Computed values

Crystal & Symmetry & System & Theory & Closest He-W contact [Å] & He offset from the nearest ideal W position [Å] & Helium hopping distance [Å] \\
\hline
cubic tungsten (W) & Pm-3n & interstitial He diffusion, at the highest saddle for diffusion in three dimensions, He next to 5 W & r2SCAN & 1.96 & 1.79 & 0.94 \\